Calculated properties

atomic H adsorbed on hydroxylated β-Ga2O3(010), with 5.8 terminal OH and 5.8 bridging OH per nm², coverage 0.73 per nm²; rev-vdW-DF2//r2SCAN+rVV10 (remark: not checked against measurements; a self-trapped state could be lower; the gap nearly closes, so it's sensitive to the cell and method); adsorption energy E_ads (negative = exothermic) -1.89 eV; adsorption energy E_ads, with ½ E(H2) as the adsorbate reference 0.54 eV